| compound | case | functional | Zn 4s character of the added electron's orbital in the geometry-optimised anion [%] | C 2p character of the added electron's orbital in the geometry-optimised anion [%] | C 2s character of the added electron's orbital in the geometry-optimised anion [%] | excess-electron orbital weight outside the occupied free-atom shells (relaxed anion) [%] | r_rms of the extra electron's orbital in the relaxed anion [angstrom] |
|---|---|---|---|---|---|---|---|
| gaseous Zn(iBu) | name: isobutylzinc | ωB97M-V//ωB97X-D3(BJ) | 46 | 28 | 6 | 17 | 2.4 |